{"formula": "the reaction Ru(CH3C(CH2)C(CH2)CH2)* → Ru* + CH3C(CH2)C(CH2)CH2* on Ru(10-15)", "xc": "harmonic transition-state theory on rev-vdW-DF2", "remark": "this method missed its lab check on barriers; the saddle has no imaginary mode on a rigid slab; the barrier may be far too high, as the path may not begin at the reactant's lowest pose", "lg(k_fwd/s⁻¹) at 200 °C": 5.5, "lg(k_fwd/s⁻¹) at 300 °C": 6.9, "lg(k_fwd/s⁻¹) at 400 °C": 7.9, "common logarithm of the rate constant of the back reaction in s⁻¹ per site, at 300 °C and unit coverages": 8.2}
{"formula": "the reaction HCl* + O* → OH* + Cl* on Rh(111)", "xc": "harmonic transition-state theory on RPBE//rev-vdW-DF2", "remark": "no saddle, as the path falls straight to the products", "log10 of the forward rate constant in site⁻¹ s⁻¹ at 200 °C and unit coverages": 11.0, "log10 of the forward rate constant in site⁻¹ s⁻¹ at 300 °C and unit coverages": 11.0, "log10 of the forward rate constant in site⁻¹ s⁻¹ at 400 °C and unit coverages": 11.0, "common logarithm of the rate constant of the back reaction in s⁻¹ per site, at 300 °C and unit coverages": 4.6}
{"formula": "the reaction MoF6* + H* → MoF5* + HF* on Si-terminated hexagonal MoSi2(10-11)", "xc": "harmonic transition-state theory on optB88-vdW//rev-vdW-DF2", "remark": "the same calculation in rev-vdW-DF2 missed its lab check on barriers; the surface itself rearranges; only an estimate, as no saddle converged", "log10 of the forward rate constant in site⁻¹ s⁻¹ at 200 °C and unit coverages": -3.0, "log10 of the forward rate constant in site⁻¹ s⁻¹ at 300 °C and unit coverages": -0.1, "log10 of the forward rate constant in site⁻¹ s⁻¹ at 400 °C and unit coverages": 1.9, "common logarithm of the rate constant of the back reaction in s⁻¹ per site, at 300 °C and unit coverages": 6.2}
{"formula": "elementary step Ir(CH2CHCH2)(CO)2* + * → Ir(CH2CHCH2)(CO)* + CO* on Ir(211)", "xc": "harmonic transition-state theory on r2SCAN+rVV10//rev-vdW-DF2", "remark": "the same calculation in rev-vdW-DF2 missed its lab check on barriers", "lg(k_fwd/s⁻¹) at 200 °C": 12.4, "lg(k_fwd/s⁻¹) at 300 °C": 12.5, "lg(k_fwd/s⁻¹) at 400 °C": 12.5, "common logarithm of the rate constant of the back reaction in s⁻¹ per site, at 300 °C and unit coverages": 5.4}
{"formula": "RuH2(PF3)(ads) → RuH(PF3)(ads) + H(ads) on Al-terminated RuAl(100)", "xc": "harmonic transition-state theory on rev-vdW-DF2", "remark": "this method missed its lab check on barriers", "lg(k_fwd/s⁻¹) at 200 °C": 3.7, "lg(k_fwd/s⁻¹) at 300 °C": 5.5, "lg(k_fwd/s⁻¹) at 400 °C": 6.7, "common logarithm of the rate constant of the back reaction in s⁻¹ per site, at 300 °C and unit coverages": 11.1}
{"formula": "Si2H6(ad) → 2 SiH3(ad) on Mo(110) (N(CH3)2 precoverage: 4.5 nm⁻²)", "case": "simulation cell of 1.12 nm² in the surface plane", "xc": "harmonic transition-state theory on RPBE//rev-vdW-DF2", "remark": "it may split as it lands; only an estimate, as no saddle converged; the reactant is unbound in this method, so this means little", "lg(k_fwd/s⁻¹) at 200 °C": -10.1, "lg(k_fwd/s⁻¹) at 300 °C": -6.7, "lg(k_fwd/s⁻¹) at 400 °C": -4.3}
{"formula": "the reaction Al(C2H5)3I* → Al(C2H5)3* + I* on Al-terminated Al3Ta(110)", "xc": "harmonic transition-state theory on r2SCAN+rVV10//rev-vdW-DF2", "remark": "the same calculation in rev-vdW-DF2 missed its lab check on barriers; only an estimate, as no saddle converged", "lg(k_fwd/s⁻¹) at 200 °C": 9.1, "lg(k_fwd/s⁻¹) at 300 °C": 9.8, "lg(k_fwd/s⁻¹) at 400 °C": 10.3, "common logarithm of the rate constant of the back reaction in s⁻¹ per site, at 300 °C and unit coverages": 5.6}
{"formula": "MoNF* dissociation to MoN* and F* on the Mo/N termination of β-Mo2N(001)", "xc": "harmonic transition-state theory on r2SCAN+rVV10//rev-vdW-DF2", "remark": "the same calculation in rev-vdW-DF2 missed its lab check on barriers", "lg(k_fwd/s⁻¹) at 200 °C": -0.7, "lg(k_fwd/s⁻¹) at 300 °C": 1.7, "lg(k_fwd/s⁻¹) at 400 °C": 3.4, "common logarithm of the rate constant of the back reaction in s⁻¹ per site, at 300 °C and unit coverages": 8.3}
{"formula": "CH3CH(CH2)CH3(ads) → CH3C(CH2)CH3(ads) + H(ads) on Al3Sc(111) with mixed Al/Sc termination", "xc": "harmonic transition-state theory on RPBE//rev-vdW-DF2", "lg(k_fwd/s⁻¹) at 200 °C": 7.3, "lg(k_fwd/s⁻¹) at 300 °C": 8.4, "lg(k_fwd/s⁻¹) at 400 °C": 9.1, "common logarithm of the rate constant of the back reaction in s⁻¹ per site, at 300 °C and unit coverages": 6.7}
{"formula": "the reaction CH2N* → HCN* + H* on Ni/Si-terminated NiSi(111)", "xc": "harmonic transition-state theory on RPBE//rev-vdW-DF2", "lg(k_fwd/s⁻¹) at 200 °C": 0.1, "lg(k_fwd/s⁻¹) at 300 °C": 2.4, "lg(k_fwd/s⁻¹) at 400 °C": 4.1, "common logarithm of the rate constant of the back reaction in s⁻¹ per site, at 300 °C and unit coverages": 2.2}
{"formula": "C2H5(ads) → C2H4(ads) + H(ads) on NiAl(110) with mixed Al/Ni termination", "xc": "harmonic transition-state theory on rev-vdW-DF2", "remark": "this method missed its lab check on barriers", "lg(k_fwd/s⁻¹) at 200 °C": 5.2, "lg(k_fwd/s⁻¹) at 300 °C": 6.5, "lg(k_fwd/s⁻¹) at 400 °C": 7.3, "common logarithm of the rate constant of the back reaction in s⁻¹ per site, at 300 °C and unit coverages": 6.3}
{"formula": "SiH2Cl2* → SiHCl2* + H* on Cu(111)", "xc": "harmonic transition-state theory on r2SCAN+rVV10//rev-vdW-DF2", "remark": "the same calculation in rev-vdW-DF2 missed its lab check on barriers", "lg(k_fwd/s⁻¹) at 200 °C": 13.0, "lg(k_fwd/s⁻¹) at 300 °C": 13.1, "lg(k_fwd/s⁻¹) at 400 °C": 13.1, "common logarithm of the rate constant of the back reaction in s⁻¹ per site, at 300 °C and unit coverages": 9.2, "base-10 logarithm of the reactive sticking coefficient at 300 °C": 0.0}
{"formula": "CH2C(CH2)C(CH2)CH2* dissociation to CH2C(CH)C(CH2)CH2* + H* over the Ru/Si-terminated CsCl-type RuSi(110) slab", "xc": "harmonic transition-state theory on r2SCAN+rVV10//rev-vdW-DF2", "remark": "the same calculation in rev-vdW-DF2 missed its lab check on barriers", "lg(k_fwd/s⁻¹) at 200 °C": 4.1, "lg(k_fwd/s⁻¹) at 300 °C": 5.6, "lg(k_fwd/s⁻¹) at 400 °C": 6.6, "common logarithm of the rate constant of the back reaction in s⁻¹ per site, at 300 °C and unit coverages": 7.9}
{"formula": "the reaction PO* → O* + P* on Si-terminated IrSi(011) (axes b < a < c)", "xc": "harmonic transition-state theory on RPBE//rev-vdW-DF2", "lg(k_fwd/s⁻¹) at 200 °C": 0.0, "lg(k_fwd/s⁻¹) at 300 °C": 2.3, "lg(k_fwd/s⁻¹) at 400 °C": 4.0, "common logarithm of the rate constant of the back reaction in s⁻¹ per site, at 300 °C and unit coverages": 12.4}
{"formula": "SiF3N(CH3)2* → N(CH3)2* + SiF3* on Co/Si-terminated CoSi(100)", "xc": "harmonic transition-state theory on optB88-vdW//rev-vdW-DF2", "remark": "the same calculation in rev-vdW-DF2 missed its lab check on barriers; the saddle is mainly another motion than the bond's breaking", "lg(k_fwd/s⁻¹) at 200 °C": 6.3, "lg(k_fwd/s⁻¹) at 300 °C": 7.4, "lg(k_fwd/s⁻¹) at 400 °C": 8.1, "base-10 logarithm of the reactive sticking coefficient at 300 °C": -2.8}
{"formula": "reaction of adsorbed TiBr4 with adsorbed AlH3 to give adsorbed AlH3Br and adsorbed TiBr3 on Al-terminated γ-TiAl(110)", "xc": "harmonic transition-state theory on optB88-vdW//rev-vdW-DF2", "remark": "the same calculation in rev-vdW-DF2 missed its lab check on barriers; a lower path, on which other bonds change too, may exist", "log10 of the forward rate constant in site⁻¹ s⁻¹ at 200 °C and unit coverages": 2.9, "log10 of the forward rate constant in site⁻¹ s⁻¹ at 300 °C and unit coverages": 4.7, "log10 of the forward rate constant in site⁻¹ s⁻¹ at 400 °C and unit coverages": 6.0}
{"formula": "the reaction CH3C(CH)NH2* → CH3C(CH)NH* + H* on Si-terminated CoSi2(111)", "xc": "harmonic transition-state theory on r2SCAN+rVV10//rev-vdW-DF2", "remark": "the same calculation in rev-vdW-DF2 missed its lab check on barriers", "lg(k_fwd/s⁻¹) at 200 °C": 5.4, "lg(k_fwd/s⁻¹) at 300 °C": 6.6, "lg(k_fwd/s⁻¹) at 400 °C": 7.4, "common logarithm of the rate constant of the back reaction in s⁻¹ per site, at 300 °C and unit coverages": -0.3}
{"formula": "C2H5* → C2H4* + H* on Co(0001)", "xc": "harmonic transition-state theory on rev-vdW-DF2", "remark": "this method missed its lab check on barriers", "lg(k_fwd/s⁻¹) at 200 °C": 11.8, "lg(k_fwd/s⁻¹) at 300 °C": 11.9, "lg(k_fwd/s⁻¹) at 400 °C": 12.1, "common logarithm of the rate constant of the back reaction in s⁻¹ per site, at 300 °C and unit coverages": 8.4}
{"formula": "the reaction Ti(CH3CH(CH3)O)3(NH)* → Ti(CH3CH(CH3)OH)(CH3CH(CH3)O)2N* on N/Ti-terminated TiN(100)", "xc": "harmonic transition-state theory on optB88-vdW//rev-vdW-DF2", "remark": "the same calculation in rev-vdW-DF2 missed its lab check on barriers; no saddle, and the path may rise further", "lg(k_fwd/s⁻¹) at 200 °C": -5.5, "lg(k_fwd/s⁻¹) at 300 °C": -2.4, "lg(k_fwd/s⁻¹) at 400 °C": -0.3, "log10 of the reverse rate constant in s⁻¹ at 300 °C": 11.4}
{"formula": "the reaction CCHCHCHC* → CHCHCHC* + C* on Si-terminated Mo3Si(110)", "xc": "harmonic transition-state theory on optB88-vdW//rev-vdW-DF2", "remark": "the same calculation in rev-vdW-DF2 missed its lab check on barriers; the barrier may be too low, as DFT didn't follow the whole path", "lg(k_fwd/s⁻¹) at 200 °C": -2.7, "lg(k_fwd/s⁻¹) at 300 °C": 0.0, "lg(k_fwd/s⁻¹) at 400 °C": 2.0, "common logarithm of the rate constant of the back reaction in s⁻¹ per site, at 300 °C and unit coverages": 6.7}
{"formula": "reaction of TiF4* with H* to form TiF3* and HF* on Si-terminated C49-TiSi2(021) (cell with a < c < b)", "xc": "harmonic transition-state theory on r2SCAN+rVV10//rev-vdW-DF2", "remark": "the same calculation in rev-vdW-DF2 missed its lab check on barriers; only an estimate, as no saddle converged", "log10 of the forward rate constant in site⁻¹ s⁻¹ at 200 °C and unit coverages": -6.2, "log10 of the forward rate constant in site⁻¹ s⁻¹ at 300 °C and unit coverages": -2.8, "log10 of the forward rate constant in site⁻¹ s⁻¹ at 400 °C and unit coverages": -0.4}
{"formula": "Al(CH2CHCH2)Cl2(ads) → Al(CH2CHCH2)Cl(ads) + Cl(ads) on IrAl(110) with mixed Al/Ir termination", "xc": "harmonic transition-state theory on r2SCAN+rVV10//rev-vdW-DF2", "remark": "the same calculation in rev-vdW-DF2 missed its lab check on barriers", "lg(k_fwd/s⁻¹) at 200 °C": 9.9, "lg(k_fwd/s⁻¹) at 300 °C": 10.4, "lg(k_fwd/s⁻¹) at 400 °C": 10.8, "common logarithm of the rate constant of the back reaction in s⁻¹ per site, at 300 °C and unit coverages": 10.3, "base-10 logarithm of the reactive sticking coefficient at 300 °C": 0.0}
{"formula": "surface step NiCl2* + H* → NiCl* + HCl* on δ-Ni2Si(100) terminated by Ni, with Miller indices referred to axes b < a < c", "xc": "harmonic transition-state theory on optB88-vdW//rev-vdW-DF2", "remark": "the same calculation in rev-vdW-DF2 missed its lab check on barriers; the saddle has no imaginary mode on a rigid slab", "log10 of the forward rate constant in site⁻¹ s⁻¹ at 200 °C and unit coverages": 1.3, "log10 of the forward rate constant in site⁻¹ s⁻¹ at 300 °C and unit coverages": 3.4, "log10 of the forward rate constant in site⁻¹ s⁻¹ at 400 °C and unit coverages": 4.9, "common logarithm of the rate constant of the back reaction in s⁻¹ per site, at 300 °C and unit coverages": 10.5}
{"formula": "AlFI3(ads) → AlFI2(ads) + I(ads) on RhAl(110) with mixed Al/Rh termination", "xc": "harmonic transition-state theory on optB88-vdW//rev-vdW-DF2", "remark": "the same calculation in rev-vdW-DF2 missed its lab check on barriers; an adsorbate has partly split; the barrier may be too low, as DFT didn't follow the whole path", "lg(k_fwd/s⁻¹) at 200 °C": 11.0, "lg(k_fwd/s⁻¹) at 300 °C": 11.2, "lg(k_fwd/s⁻¹) at 400 °C": 11.4}